DFT results

Within MACE-MPA-0 (machine-learned potential), Rb₃TaTe₄ in I-43m is found to have a second-order elastic constant C11 of 27.30 GPa, a second-order elastic constant C12 of 6.68 GPa and a second-order elastic constant C44 of -2.27 GPa. MnFe₂Co₄Pd₂ in P3m1 was studied in PET-OMat-S (machine-learned potential), where its second-order elastic constant C11 equals 184.3 GPa, its second-order elastic constant C12 equals 44.55 GPa, its second-order elastic constant C13 equals 92.05 GPa, its second-order elastic constant C33 equals 285.0 GPa and its second-order elastic constant C44 equals -13.57 GPa.